First-principles data

compound & symmetry & theory & result \\
\hline
AlNb6Sb & Pm-3, #200 & r²SCAN & ħω_p 3.18 eV; square root of the mean-square Fermi velocity 2.50 ×10⁵ m/s; product of resistivity and mean free path 13.7 ×10⁻¹⁶ Ω m²; transport spin polarization -30 % \\
Cu7Pt4Rh & P-3m1, #164 & r²SCAN & ħω_p 6.23 eV; square root of the mean-square Fermi velocity 6.43 ×10⁵ m/s; product of resistivity and mean free path 8.97 ×10⁻¹⁶ Ω m²; smallest principal plasma frequency 3.95 eV; ωp,max 7.10 eV; ρλ product along the best axis 7.07 ×10⁻¹⁶ Ω m² \\
CoSc2As2 & P63/mmc, #194 & r²SCAN & ħω_p 1.42 eV; square root of the mean-square Fermi velocity 2.75 ×10⁵ m/s; product of resistivity and mean free path 69.5 ×10⁻¹⁶ Ω m²; smallest principal plasma frequency 1.32 eV; ωp,max 1.47 eV; ρλ product along the best axis 65.6 ×10⁻¹⁶ Ω m² \\
Ca2PdGa3Al4 & P-4m2 & r²SCAN & ħω_p 4.40 eV; square root of the mean-square Fermi velocity 7.27 ×10⁵ m/s; product of resistivity and mean free path 19.6 ×10⁻¹⁶ Ω m²; smallest principal plasma frequency 2.70 eV; ωp,max 5.04 eV; ρλ product along the best axis 15.5 ×10⁻¹⁶ Ω m² \\
AgBaTeSe3 & P21/m, #11 & r2SCAN+rVV10 & ħω_p 2.39 eV; square root of the mean-square Fermi velocity 5.44 ×10⁵ m/s; product of resistivity and mean free path 52.9 ×10⁻¹⁶ Ω m²; smallest principal plasma frequency 0.56 eV; ωp,max 4.02 eV; ρλ product along the best axis 20.0 ×10⁻¹⁶ Ω m² \\
InAuPtBa & R3m, #160 & r²SCAN & ħω_p 5.03 eV; square root of the mean-square Fermi velocity 7.32 ×10⁵ m/s; product of resistivity and mean free path 16.0 ×10⁻¹⁶ Ω m²; smallest principal plasma frequency 2.61 eV; ωp,max 5.87 eV; ρλ product along the best axis 12.3 ×10⁻¹⁶ Ω m² \\
SnInZn2Sr & I4mm, #107 & r²SCAN & ħω_p 4.64 eV; square root of the mean-square Fermi velocity 9.25 ×10⁵ m/s; product of resistivity and mean free path 22.6 ×10⁻¹⁶ Ω m²; smallest principal plasma frequency 3.14 eV; ωp,max 5.23 eV; ρλ product along the best axis 18.3 ×10⁻¹⁶ Ω m² \\
AlMn4Zr & F-43m, #216 & r²SCAN & ħω_p 2.04 eV; square root of the mean-square Fermi velocity 1.85 ×10⁵ m/s; product of resistivity and mean free path 24.2 ×10⁻¹⁶ Ω m² \\